First-principles data

near-interfacial V_O in Si0.75Ge0.25(001)/SiO2/HfO2 (Si0.75Ge0.25 pseudomorphic to Si), 2.6 Å into the amorphous SiO2 from interface 1, the upper (001) face of Si0.75Ge0.25 against SiO2, total charge 0, reaction: among the atoms of Si-Si + H2O, a step that breaks Si-H and O-H and forms Si-H and O-H by RPBE (remark: one path at one site in one model; a more direct path may be much lower; not checked against measurements) -> forward barrier 2.91 eV, reverse barrier 2.93 eV
dimerized Si(100) (2×1) fully covered by OH/H pairs, one per dimer, with the OH groups in line along one side of the row, intact adsorbed SiMe3(OEt), 0.85 nm⁻² coverage by r2SCAN on r2SCAN+rVV10 geometries (remark: the surface is metastable, as it has a lower form) -> shift of the vacuum level by the adsorbate (relative to the adsorbate-free surface) -0.72 eV
Ge–Si bond oxidation in GeF3-SiH3 (SiGe cluster model) by aqueous H2O2, 1 M etchant, +3 explicit H2O, multi-step oxidation by B3LYP-D4/C-PCM (remark: this method missed its lab check; ωB97M-V's barriers for Ge and SiGe are far above those from measured etch rates) -> Gibbs energy rise at 25 °C (between the two points that set ωB97M-V's barrier) 51.4 kJ/mol
loss of SiH3 from adsorbed SiH3N(CH3)2, giving N(CH3)2* and SiH3*, on Si-terminated CoSi2(111) already carrying 3.6 CO per nm², 1.12 nm² surface supercell by harmonic transition-state theory on r2SCAN+rVV10//rev-vdW-DF2 (remark: the same calculation in rev-vdW-DF2 missed its lab check on clean surfaces' barriers; a lower path may have been missed; any barrier to entering the layer is left out; may be too fast, as any rise to the separated fragments isn't counted) -> log10 of the reaction probability per collision from the gas (300 °C, if the layer doesn't block it) -3.1
an O vacancy in amorphous InGaZnO4 of low density (5.24 g/cm³), 168-atom sample no. 6 by r2SCAN + transition-state theory (remark: a learned potential made the glass; not checked against measurements; corrected for the glass's own relaxation) -> log10 of the defect's diffusivity in cm²/s (charge +2, at 100 °C) -23.7
a-In–Ga–Zn–O with cation ratio In:Ga:Zn = 3:1:2, Ga atom (neighbours O at 1.82, 1.87, 1.88, 1.93 and 2.21 Å; nearest metal Ga at 2.97 Å; 2.5 Å from the defect) at interstitial H (charge +1; as a hydroxyl; nearest metals In at 2.5 Å, Ga at 2.5 Å, In at 2.6 Å, In at 2.7 Å and Zn at 2.8 Å) by r²SCAN (remark: not checked against measurements; a learned potential made the glass; without the cell's charged background, about 0.2 eV higher per unit of positive charge; with the core hole its sign may differ) -> initial-state Ga 1s binding-energy shift (relative to its element's mean in the defect-free film) -0.19 eV, initial-state Ga 1s binding-energy shift (relative to the same atom without the defect) -0.15 eV
B at the Σ5 (001) twist GB in bcc W, one segregated atom for every 1.00 nm² of boundary by PBEsol (remark: the same calculation in r2SCAN missed its lab check) -> segregation energy from an interstitial site in bulk W (negative if bound) (most stable site) -4.32 eV
cleavage of Si2H6* into SiH3SiH2* and H* on the (111) face of Ni/Si-terminated NiSi predosed with 1.9 Me-amd per square nanometre, 1.54 nm² cell, Me-amd: N,N'-dimethylacetamidinate by r2SCAN+rVV10//rev-vdW-DF2 (remark: the same calculation in rev-vdW-DF2 missed its lab check on clean surfaces' barriers; an adsorbed state may be short-lived; the layer rearranges into a higher form than its reference, and a lower one may exist; the search may have missed a lower arrangement of the layer; getting through the layer probably has a higher barrier) -> activation barrier from the adsorbed reactant 0.07 eV
Rh in Fm-3m, Cu impurity on the (111) surface, (332) vicinal, no reconstruction, step B (close-packed, triangular microfacet), 12.3 Å terraces, 1 Cu/8.0 Å of step by PBEsol (remark: the same calculation in r2SCAN+rVV10 missed its lab check) -> binding energy to the step (from its best terrace site to its best step site, positive if it gathers at steps) 0.26 eV, change in the step energy per length (on moving the Cu from the terrace to the step) -32 meV/Å, log10 of the ratio of its best step site's occupancy to its best terrace site's (dilute Boltzmann estimate at 25 °C) 4.4, log10 of the ratio of its best step site's occupancy to its best terrace site's (dilute Boltzmann estimate at 200 °C) 2.8, log10 of the ratio of its best step site's occupancy to its best terrace site's (dilute Boltzmann estimate at 400 °C) 1.9
3C-SiC in F-43m, Cu on Si's site, 3C polytype, charge +1, spin 1, about C3v symmetry, nucleus: Cu with 4 C at 2.00 to 2.03 Å, part of the defect and with the most spin by PBEsol on HSE06 geometries (remark: transition-metal guests' couplings missed their lab check; the orbital term is left out, and may be large) -> axial ⁶³Cu hyperfine coupling b (A∥ = a + 2b) -45.7 MHz
bixbyite In2O3 in Ia-3, Ti on In's site next to a vacancy of In, on the In site with 6 O neighbours at a mean 2.18 Å and the In site with 6 O neighbours at a mean 2.19 Å, net spin 1 μB at charge -1 and 0 μB at charge -2, in a metastable form at charge -1 by HISS (remark: one charge is never the lowest (negative U)) -> mass-weighted displacement ΔQ between the charge states (-1/-2) 3.08 amu^½ Å, largest displacement of an atom between the charge states (-1/-2) 0.17 Å
TaSi2 in P6_222, V_Ta–B complex, B neighboring 4 Si, incl. Ta vacancy formation, μ_B from B2H6 with H2 as product, μ_Ta from pure Ta by PBEsol on rescaled r2SCAN geometries (remark: not checked against measurements) -> solution energy (without zero-point energy) 4.37 eV, solution energy (with zero-point energy from r2SCAN) 4.05 eV